Simulation summary

1. Li3GdAs2 in P-3m1, trigonal: HSE06 (remark: without LO-TO splitting) highest Γ-point phonon frequency 441 cm⁻¹